Calculated properties

Crystal & Space group & System & Theory & Remark & Result \\
\hline
bare CoSi2(111) slab whose topmost trilayer is Si–Co–Si & - & surface Si atom (bonded to 4 Co and 3 Si, and to Hf of the adsorbate; 1.5 Å below the adsorbate-free surface's top heavy atom) beside reacted HfI4 (split into HfI3 (on Co and Si) and I (on Co and Si)), 0.91 nm⁻² coverage & r²SCAN on r²SCAN+rVV10 geometries & other products may be lower & ground-state q_Bader(Si) 0.58 e; atoms-in-molecules (AIM) charge on Si with the core vacancy present and its charge counted -0.47 e \\
hexagonal NbN & P-6m2 & vacancy-mediated Cd diffusion, replacing nitrogen, with a nitrogen-site vacancy as its partner & r²SCAN & this method missed its lab check; an upper bound; a structure wasn't relaxed in its final electronic state & activation energy of diffusion at a fixed vacancy concentration 2.33 eV \\
H/Si(111) (1 ML, one H on each top Si) & - & S atom (bonded to 2 Si of the surface) of adsorbed atomic S, 0.87 nm⁻² coverage & HSE06 ΔSCF on r²SCAN+rVV10 geometries & its lab check passed, but had no case like this; at best metastable, as a reacted form is lower; a bond of the surface opens & S 2p3/2 core-level binding energy (CLBE, from the surface's pre-adsorption vacuum level, aligned to one measured peak) 166.26 eV \\
zinc-blende GaAs & - & O substituting for As next to a vacancy on the As sublattice, overall spin moment 1 μB when the defect charge is -1, 0 μB when it is -2, metastable arrangement when it is -1 & HISS & one charge is never the lowest (negative U); the same atoms are lower as another defect; one vibration describes it poorly; such values missed their lab check & electron–phonon coupling strength (Huang–Rhys factor) in charge state -1, from the geometry of charge state -2 53; ħΩ (charge -1, -1/-2 configuration coordinate) 10 meV; electron–phonon coupling strength (Huang–Rhys factor) in charge state -2, from the geometry of charge state -1 45; ħΩ (charge -2, -1/-2 configuration coordinate) 14 meV; emission linewidth at 0 K for hole capture by the -2 charge state 0.13 eV \\
amorphous InGaZnO4 cooled from the melt at 3 K/ps & - & H atom (neighbours In at 1.77 Å (which has 3 O), Ga at 1.94 Å (4 O); nearest O at 2.30 and 2.65 Å) at an O vacancy with one H 2.5 Å away (charge 0; as H on metal; the missing O was bonded to 3 In; the metals nearest to the vacant site are In at 2.1 Å, In at 2.1 Å, In at 2.2 Å, Zn at 2.9 Å and Ga at 3.5 Å) & r²SCAN & a learned potential made the glass; it may ionize in a larger cell; this form is never the stable one in HSE06 & s-orbital spin population in the atom's PAW sphere 0.028 electrons \\
cubic Al8SbAs7 & F-43m & Sr substituting for Al, ordered alloy, 16e site, 4 As neighbours at a mean 2.48 Å & HSE06 & a further charge may be stable; not checked against measurements & most positive thermodynamically stable charge state 0.00 e; lowest value of q among the stable charge states -1 e \\
protonolysis reaction ZrHCl3(g) + H2(g) → ZrH2Cl2(g) + HCl(g) & - & - & collision-limit rate theory on r²SCAN-D4//ωB97X-D3(BJ) & the same calculation in ωB97M-V missed its lab check on rates; no saddle was found, and the real rate may be far lower & log10 k∞ at 100 °C (upper limit, k∞ in cm³ molecule⁻¹ s⁻¹) -37.4; log10 k∞ at 200 °C (upper limit, k∞ in cm³ molecule⁻¹ s⁻¹) -31.1; log10 k∞ at 300 °C (upper limit, k∞ in cm³ molecule⁻¹ s⁻¹) -27.0; log10 k∞ at 400 °C (upper limit, k∞ in cm³ molecule⁻¹ s⁻¹) -24.1 \\
cubic V & Im-3m & [111] tensile deformation with full transverse and shear relaxation & r²SCAN & - & volume strain εV in tension at ε = 1% 0.1 %; volume strain εV in tension at ε = 2.5% 0.3 %; volume strain εV in tension at ε = 5% 0.6 %; volume strain εV in tension at ε = 5.6% 0.6 %; volume strain εV in tension at ε = 6.2% 0.6 %; volume strain εV in tension at ε = 6.9% 0.6 % \\
BCl3 adsorbate on GaN(0001) with H atop three out of four surface Ga atoms & - & coverage 0.95 × 10¹⁴ cm⁻², molecular state & r²SCAN+rVV10 & the slab has an unscreened polarization field; a bond of the surface opens & shortest Cl_ads–Ga_surf bond distance 2.39 Å; shortest B_ads–H_surf bond distance 1.25 Å; largest B-Cl bond length change upon adsorption 0.169 Å \\
bare TiN(111), ending in Ti & - & recoil ejection of Ti from the surface, single recoil event of 7.34 eV, outermost Ti knocked outward at 0° to the surface normal, 3 Ti-N bonds to the substrate, 0.93 nm² supercell at 0 K & r²SCAN molecular dynamics & - & out-of-plane kinetic energy of the titanium atom at 93.53 fs 1.61 eV; out-of-plane kinetic energy of the titanium atom at 113.18 fs 1.20 eV; out-of-plane kinetic energy of the titanium atom at 138.44 fs 0.92 eV \\
CCHCHCC(ads) → CHCC(ads) + CHC(ads) on Cu(111) & - & - & r²SCAN+rVV10//rev-vdW-DF2 & the same calculation in rev-vdW-DF2 missed its lab check & ETS − EIS, with the adsorbed reactant as initial state 1.88 eV \\
α-Al2O3 & R-3c & Ca substituting for Al next to Cl substituting for O, charge +2, spin 1, about C1 symmetry, nucleus: Al with 6 O at 1.80 to 2.11 Å, 5.9 Å from the atom with the most spin & HSE06 & the sign means little, as η is near 1 & ²⁷Al CQ -6.14 MHz; asymmetry parameter η 0.93 \\
HfSe2 under SnSSe (S-Sn-Se from the bottom), AbC AcB-stacked bilayer & - & stacking listed bottom to top, anions in uppercase, layers strained to a common in-plane lattice constant & HSE06 on r²SCAN+rVV10 geometries & not checked against measurements & vacuum-aligned VBM at Γ (upper-side vacuum) -5.778 eV; wavefunction weight on layer 1 from the bottom at the valence band edge Ev 100 %; wavefunction weight on layer 2 from the bottom at the valence band edge Ev 0.00 %; conduction band minimum at M relative to the top vacuum level -4.895 eV; proportion of the conduction-band-edge state localised in layer 1 from the bottom 2 %; proportion of the conduction-band-edge state localised in layer 2 from the bottom 98 % \\
the reaction MoO2(acac)2* + O* → MoO2(CH3C(O)CHC(CH2)O)(acac)* + OH* on Mo(321) & - & acac: acetylacetonate & harmonic transition-state theory on rev-vdW-DF2 & this method missed its lab check on barriers; the barrier may be far too high, as the path may not begin at the reactant's lowest pose & log10 k_fwd (s⁻¹ per site, unit coverages) at 200 °C -3.6; log10 k_fwd (s⁻¹ per site, unit coverages) at 300 °C -1.0; log10 k_fwd (s⁻¹ per site, unit coverages) at 400 °C 0.8; log10 of the reverse rate coefficient in s⁻¹ per surface site at 300 °C, for unit coverages of the reacting species -5.9 \\
amorphous GaZnO_x (Ga/Zn = 5/1) & - & Ga atom (bonded to 5 O; 3.54 Å from the defect) at an O vacancy holding one H (charge +1; as H on metal; the missing O was bonded to 2 Ga and 1 Zn; nearest metals Ga at 1.6 Å, Zn at 2.3 Å, Ga at 2.8 Å, Ga at 2.8 Å and Ga at 3.2 Å) & r²SCAN & not checked against measurements; a learned potential made the glass; without the cell's charged background, about 0.2 eV higher per unit of positive charge; with the core hole its sign may differ & initial-state Ga 1s core-level binding energy shift relative to the Ga average in the defect-free film -0.04 eV; Ga 1s BE shift (initial state only, same atom, defective minus pristine) 0.07 eV \\
Zr2Al2O7 glass & - & reaction Zr-O + H2 → Zr-H + H-O of one molecule with one Zr-O bond, at the bond with the lowest-energy activated complex found & PBE0-D3(BJ) on r²SCAN+rVV10 geometries & barely checked against measurements; a learned potential made the glass; probably about 0.2 eV too low, to judge by coupled cluster on molecules; the search is unsure in glasses with a metal & activation energy relative to the molecule's lowest-energy state next to the bond 0.39 eV \\
HfZrO4 & Pc & Co substituting for Hf, polar orthorhombic phase, Hf and Zr in alternate (001) planes, charge 0, spin 5/2, about C1 symmetry, nucleus: O with 1 Hf at 2.02 Å, 1 Co at 2.09 Å and 1 Zr at 2.12 Å, 2.09 Å from the atom with the most spin & r²SCAN on HSE06 geometries & a lower, rearranged state exists & CQ(¹⁷O) -2.52 MHz; atomic spin population (Voronoi partitioning) 0.148 electrons \\
aqueous Ge–H oxidation of germanium, modeled as a GeH(GeH3)2-H cluster, with Br2 as the oxidant & - & one-step oxidation, [etchant] = 1 M, 3 extra explicit H2O & ωB97M-V/SMD//B3LYP-D4 & this method missed its lab check; no saddle was found, so a constrained structure stands in for it & Gibbs energy at 25 °C of the activated complex (forming Ge···Br and H···Br, breaking Ge···H and Br···Br) minus that of the isolated reactants 30.9 kJ mol⁻¹ \\
a-InGaZnO (In:Ga:Zn = 2:3:1) & - & O atom (neighbours Zn at 1.96 Å (which has 4 O), In at 2.02 Å (4 O), In at 2.08 Å (5 O)), melt-quench model no. 7, without defects, 1 eV smearing, energy calibration from the experimental ZnO peak position & LAK with a full core hole on r²SCAN geometries & such values missed their lab check; a learned potential made the glass & 5th peak energy in O K-XANES (of 5 peaks) 546.9 eV \\
zinc-blende AlAs & F-43m & C substituting for As next to O substituting for As, charge 0, Cs symmetry, local vibrational mode: the 2nd highest of 12 found about its light atoms & PBEsol at r²SCAN's lattice & further local modes may be missing & ω_harm (64-site cell, 1 k-point) 608 cm⁻¹ \\
RhH(PF3)3 + Si2H6 → RhH(SiH3)2(PF3)3 (gas phase, oxidative addition) & - & - & ωB97X-D3(BJ) & - & change in entropy from reactants to products at 298 K and 1 bar -191.2 J/(mol K); ΔZPE of reaction 13.0 kJ mol⁻¹ \\
adlayer of EtCp on Al-terminated Ni2Al3(10-11) & - & surface cell area 1.93 nm² & rev-vdW-DF2 & a forced packing, past saturation & Φ at 4.7 adsorbates per nm² 3.97 eV; q_Bader per adsorbate (average, 4.7 nm⁻²) -1.00 e \\
GeH4 adsorbed on fluorinated bixbyite Y2O3(111), with 3.1 bridging F per nm² & - & coverage 0.52 per nm², intact & r²SCAN+rVV10 & - & shortest H_ads–Y_surf bond distance 2.69 Å; largest Ge-H bond length change upon adsorption 0.007 Å \\
a-InGaZnO (In:Ga:Zn = 1:3:2) & - & Ga atom (neighbours O at 1.85, 1.85, 1.85 and 1.87 Å; nearest metal Zn at 3.10 Å; 3.13 Å from the defect) at interstitial H (charge +1; as a hydroxyl; nearest metals Ga at 2.4 Å, Zn at 2.6 Å, In at 3.0 Å, Ga at 3.1 Å and Zn at 3.3 Å) & HSE06 ΔSCF on r²SCAN geometries & not checked against measurements; a learned potential made the glass; without the cell's charged background, about 0.2 eV higher per unit of positive charge & ΔEB(Ga 2p) with respect to the pristine-film Ga average 0.40 eV \\